First-principles data

Formula	Symmetry	Case	Theory	Cubic force at classical thermal amplitudes (% of harmonic)	Percentage contribution of four-phonon processes to the scattering of heat-carrying phonons	100 × κ_C/(κ_P + κ_C)
RbSn4S8	No. 12	at T = 300 K	r2SCAN+rVV10	19	8	7
SrCdOS	No. 186	at T = 300 K	r2SCAN meta-GGA	23	10	2
Ca3EuBr8	R-3m	at 300 K	r2SCAN+rVV10	25	19	8
Ge3AsP2	No. 12	at T = 300 K	r2SCAN+rVV10	15	6	0.00
FeAs2	Pnnm	at 300 K	r2SCAN meta-GGA	12	6	0.00
Mg2CoCr3S8	R-3m	at 300 K	r2SCAN meta-GGA	16	4	1
Ag2Mg3F8	No. 12	at T = 300 K	r2SCAN meta-GGA	22	14	22
LaHfSbO6	No. 163	at T = 600 K	r2SCAN meta-GGA	20	8	14